Simulation summary

formula	system	theory	remark	result
amorphous gallium zinc oxide with an atomic Ga:Zn ratio of 1:2	hydroxyl's O at interstitial H (charge +1)	r2SCAN with half a core hole	such values missed their lab check; a learned potential made the glass; most sites include a lasting rearrangement of the glass	27-site average of the O K-edge NEXAFS centroid shift with respect to the same atom in the defect-free cell 1.29 eV; ΔE_centroid (O K-edge XAS, same atom with defect minus without, min over 27 sites) 0.64 eV; shift in the center of gravity of the O K-edge absorption spectrum relative to the same atom in the defect-free structure, highest value among 27 sites 1.74 eV; 1σ scatter of the O K-edge XAS center-of-gravity shift over 27 sites 0.25 eV; change in centroid energy of an atom's O K-edge absorption on introducing the defect, averaged over the 7 sites with a first coordination shell of 1 Ga and 1 Zn 1.30 eV; change in centroid energy of an atom's O K-edge absorption on introducing the defect, averaged over the 6 sites with a first coordination shell of 1 Ga and 2 Zn 1.22 eV
amorphous indium gallium zinc oxide with an atomic ratio of In:Ga:Zn = 2:1:1	hydroxyl's O at interstitial H (charge +1)	r2SCAN with a full core hole	such values missed their lab check; a learned potential made the glass; some sites aren't minima in HSE06; some sites include a lasting rearrangement of the glass	mean change in the first moment of the O K-edge absorption spectrum of each atom on introducing the defect, over the 4 O atoms bonded to 1 In, 1 Ga and 1 Zn 1.04 eV; change in centroid energy of an atom's O K-edge absorption on introducing the defect, averaged over the 3 sites with a first coordination shell of 1 In and 2 Zn 1.03 eV